With optB86b-vdW, we obtain for a 5-layer stack of WSe2 in AbA CaC AbA BcB CaC stacking (sites lettered from the bottom, anions in capitals) (remark: not checked against measurements) a difference in mean electrostatic potential at the atomic sites (layer 2 minus layer 1, counted from the bottom) of 57.2 mV, a difference in mean electrostatic potential at the atomic sites (layer 3 minus layer 2, counted from the bottom) of -49.4 mV, a difference in mean electrostatic potential at the atomic sites (layer 4 minus layer 3, counted from the bottom) of -51.0 mV and a difference in mean electrostatic potential at the atomic sites (layer 5 minus layer 4, counted from the bottom) of -58.6 mV.
With HSE06 on r2SCAN+rVV10 geometries, we obtain for the AbA CaC AcA CbC stacking polytype of 4-layer MoS2 (anion positions in capital letters, lowest atomic plane first) (remark: not checked against measurements) a difference in mean electrostatic potential at the atomic sites (layer 2 minus layer 1, counted from the bottom) of 56.2 mV, a difference in mean electrostatic potential at the atomic sites (layer 3 minus layer 2, counted from the bottom) of 0.0 mV and a difference in mean electrostatic potential at the atomic sites (layer 4 minus layer 3, counted from the bottom) of -56.2 mV.
With r2SCAN+rVV10, we obtain for a 5-layer stack of WS2 in AbA CaC AbA BcB CaC stacking (anion positions in capital letters, lowest atomic plane first) (remark: not checked against measurements) a difference in mean electrostatic potential at the atomic sites (layer 2 minus layer 1, counted from the bottom) of 60.5 mV, a number of electrons transferred per unit area from layer 1 to layer 2 above it of -1.73 ×10¹² cm⁻², a difference in mean electrostatic potential at the atomic sites (layer 3 minus layer 2, counted from the bottom) of -54.5 mV, a number of electrons transferred per unit area from layer 2 to layer 3 above it of 1.71 ×10¹² cm⁻², a difference in mean electrostatic potential at the atomic sites (layer 4 minus layer 3, counted from the bottom) of -55.4 mV and a number of electrons transferred per unit area from layer 3 to layer 4 above it of 1.69 ×10¹² cm⁻².
With HSE06 on r2SCAN+rVV10 geometries, we obtain for a 4-layer stack of BN in Ab Bc Ca Bc stacking (sites lettered from the bottom, anions in capitals) (remark: not checked against measurements) a difference in mean electrostatic potential at the atomic sites (layer 2 minus layer 1, counted from the bottom) of 133.8 mV, a difference in mean electrostatic potential at the atomic sites (layer 3 minus layer 2, counted from the bottom) of 113.1 mV and a difference in mean electrostatic potential at the atomic sites (layer 4 minus layer 3, counted from the bottom) of -129.6 mV.